compound; space group; system; theory; remark; result; expt.
Cu15Mg8Ge8TaTe32; I-4; -; r2SCAN+rVV10; -; "density 5.47 g/cm³; energy above competing phases 88 meV/atom; cohesive energy 3.36 eV/atom; states at Fermi level 0.18 per eV per atom"; -
SnGaAgSe4; I-4; -; r2SCAN+rVV10; -; "elongation of the equilibrium shape 1.16; flatness of the equilibrium shape 1; share of the equilibrium shape on its main form of face 67 %; mean surface energy of the equilibrium shape 0.54 J/m²; formation energy of a 5 nm particle -0.357 eV per atom; sphericity of the equilibrium shape 0.93"; -
GaCo4Fe; C2/m; (3 1 0) surface; RPBE; -; adsorption energy of O by RPBE -0.034 eV; -
FeLi3N2; Ibam; -; r2SCAN; -; "density 3.16 g/cm³; energy above competing phases -75 meV/atom; cohesive energy 3.73 eV/atom"; -
GaRh5Zr2; Pbam; -; r2SCAN; -; bulk modulus 213 GPa; -
layered perovskite Ti2La2O7; P21; copper on the titanium site; r2SCAN, against HSE06's band edges; -; "defect's donor level, below the conduction-band bottom 3.12 eV; defect's acceptor level, above the valence-band top 1.36 eV; defect's deepest level, from the nearer band edge 2.19 eV"; -
Ru7Mo; P-6m2; -; MS2; -; net magnetic moment 0.0 μB/atom; -
Mg2TeSe; I-42d; -; r2SCAN+rVV10; -; formation energy -1.2 eV/atom; -
Hf4N5; C2/m; (3 1 -2) surface; r2SCAN; -; surface energy 1.5 J/m2; -
Ga2SrAs2; P2/m; -; r2SCAN; -; computed least direct gap 0.59 eV; -
Ru3Ta2Pu; P4/mmm; -; r2SCAN; -; volume 17 Å³/atom; -
NiGdO2; P21/m; -; r2SCAN; -; "shear modulus 36 GPa; Young's modulus 100 GPa"; -
SrO3; Aea2; (100) surface; r2SCAN; -; adsorption energy of whole CH4 in r2SCAN -0.18 eV; -
Zr6N5; C2/m; -; r2SCAN; -; phonon-limited resistivity at 300 K 42 μΩ cm; -
Al7Sr8; P213; -; r2SCAN; the magnetic order is undecided; net magnetic moment 0.2 μB/atom; -
MnZn2; I41/amd; -; r2SCAN; -; net magnetic moment 0.0 μB/atom; -
spinel ZnGa2O4; Fd-3m; -; r2SCAN; -; bulk modulus 197 GPa; bulk modulus = 233 GPa (spinel)
Os2Zr4C; Fd-3m; -; r2SCAN; -; formation energy -0.6 eV/atom; -
Ta2Sc2C3; R-3m; (0001) surface, slab: large; RPBE; -; "adsorption energy of H by RPBE -1.08 eV; adsorption energy of N by RPBE -1.55 eV; adsorption energy of H less that of N by RPBE 0.468 eV"; -
InSbTe3; P21/m; -; HSE06 with spin-orbit coupling; -; narrowing of HSE06's band gap by spin-orbit coupling 0.00 eV; -
InNb2C MAX phase; -; (0001) surface; r2SCAN; -; adsorption energy of H by r2SCAN -1.24 eV; -
Al2Sc4O; I4/mmm; -; r2SCAN+rVV10; -; "shear modulus 38 GPa; Young's modulus 98 GPa"; -
InZr2C MAX phase; P63/mmc; -; r2SCAN; -; "shear modulus 89 GPa; Young's modulus 217 GPa"; -
ZnRh5Sc2B2; P4/mbm; -; r2SCAN; -; "shear modulus 90 GPa; Young's modulus 235 GPa"; -
VBaKO4; Pnma; -; G0W0 from r2SCAN; -; computed band gap by G0W0 6.68 eV; -
BaSeO3; P21/m; (0 0 1) surface; r2SCAN+rVV10; about 0.3 eV more on a face of like energy; "semilocal electron affinity 1.57 eV; semilocal ionisation energy 5.73 eV"; -
La2SrTe4; I-42d; -; r2SCAN+rVV10; -; "density 6.29 g/cm³; energy above competing phases -1 meV/atom; cohesive energy 4.85 eV/atom"; -
MgZn3S4; P-43m; -; the study of doping limits (r2SCAN+rVV10, against HSE06's band edges); -; "n-type doping limit below the conduction-band bottom 0.19 eV; p-type doping limit above the valence-band top -0.08 eV"; -
Cu2V2O7; Fdd2; (210) surface; r2SCAN; may be polar; surface energy 0.6 J/m2; -
Cr2Ti2C3; C2/m; -; r2SCAN; -; "shear modulus 137 GPa; Young's modulus 334 GPa"; -
Nb4SiC2; Cmcm; -; r2SCAN; -; volume 14 Å³/atom; -
As4Se4; P21/c; neutral selenium vacancy, Se-rich; r2SCAN+rVV10; -; formation energy 0.7 eV; -